First-principles data

Q: What does HSE06 give for Ga4PAs2Sb (I-4)?
A: The V/N is 23.6 Å^3/atom.

Q: What does r²SCAN+D3(BJ) give for YAgSeTe (C2/m)?
A: The V/N is 26.8 Å^3/atom.

Q: What does MACE-MPA-0 (machine-learned potential) give for Mg5CdSe6 (C2/m)?
A: The V/N is 21.4 Å^3/atom.

Task: estimate the PET-OMat-S (machine-learned potential) result for MgCdHg2Se4 (P4mm).
Answer: V/N 23.8 Å^3/atom